Simulation summary

Crystal; Space group; Theory; Result
Ba2NiFe10Sn2O22; P-3m1, trigonal; HSE06 hybrid DFT; calculated band gap 2.73 eV
YPtZn2; Cmcm; r2SCAN meta-GGA; resistivity times mean free path along worst axis 18.2 ×10⁻¹⁶ Ω m²
HoPdGa; Pnma, orthorhombic; r2SCAN meta-GGA; "interband ε2 (3 eV) 9.0; interband ε2 (5 eV) 7.7"
RbCmPo2; R-3m; HSE06 hybrid DFT; calculated least direct gap 1.75 eV